Crystal; Space group; Theory; Result
ZnNi₈; I4/mmm, No. 139; DFT (r2SCAN); "ρλ along the worst axis 7.85 ×10⁻¹⁶ Ω m²; transport spin polarisation 65 %"
Pa₃Ca₅N₈; R3̄m, No. 166; DFT (r2SCAN); "ρλ along the worst axis 50.3 ×10⁻¹⁶ Ω m²; transport spin polarisation 20 %"
ordered NiAs₀.₅P₀.₅; P2₁/c, No. 14; DFT (r2SCAN); ρλ along the worst axis 27.2 ×10⁻¹⁶ Ω m²
Cu₃SiSe₂S₂; C2, No. 5; DFT (r2SCAN); ρλ along the worst axis 24.0 ×10⁻¹⁶ Ω m²